Computed values

PBEsol run on I [Immm], r2SCAN structure, axes a < b < c (remark: without dispersion, so weakly bound layers or chains may lie too far apart; the lattice has imaginary phonons at 295 K in one or more functionals) finished: ballistic conductance per unit area across the (111) plane = 0.619 ×10¹⁵ S/m²
HSE06 run on c-boron nitride, B self-interstitial, charge 0, spin 1/2, about C2v symmetry, nucleus: B with 4 N at 1.52 to 1.57 Å, 3.55 Å from the atom with the most spin, mean of 4 alike (remark: in a test radical the isotropic part was over 25% off the all-electron value) finished: smallest-magnitude principal value of the ¹¹B hyperfine tensor = 3.60 MHz, middle ¹¹B hyperfine tensor eigenvalue (ordered by magnitude) = 3.68 MHz, boron-11 HFC principal value (largest in magnitude) = 6.03 MHz, core spin-polarisation contribution to the ¹¹B Fermi contact term = -0.51 MHz
r2SCAN+rVV10 run on amorphous SiO2 surface with an OH density of 4.1 nm⁻², reaction O-H* + Hf(NMe2)4 → O-Hf(NMe2)3* + HNMe2 (Hf(NMe2)4 = tetrakis(dimethylamido)hafnium) at a full inhibitor layer of butanoic acid (bound by nPrCOOH + OH* → C4H7O2* + H2O; 3.4 per nm²), less one molecule per cell,, surface cell area 1.45 nm² (remark: not checked against measurements; from a constrained structure, not a true saddle; one patch of a glass that a learned potential made; the slab has a lower form; the true top may be higher) finished: transition-state level, with the zero of energy at the separated reactants = -0.84 eV, activation barrier from the adsorbed state = 0.19 eV
HSE06 on r2SCAN geometries run on amorphous InZnO_x (In/Zn = 1/1), Zn atom (neighbours O at 1.93, 1.96 and 1.97 Å; nearest metal In at 3.07 Å; 1.89 Å from the defect) at an O vacancy (charge +1; the missing O was bonded to 2 In and 3 Zn; nearest metals Zn at 1.9 Å, In at 2.2 Å, Zn at 2.4 Å, Zn at 2.6 Å and In at 2.6 Å) (remark: not checked against measurements; a learned potential made the glass; it may ionize in a larger cell; the isotropic part lacks core polarization; this form is never the stable one in HSE06) finished: Fermi contact term a_iso for ⁶⁷Zn = 131 MHz, smallest-magnitude principal value of the ⁶⁷Zn hyperfine tensor = 121 MHz, ⁶⁷Zn hyperfine tensor eigenvalue of second-largest magnitude = 125 MHz, ⁶⁷Zn hyperfine coupling Azz (largest-magnitude principal value) = 147 MHz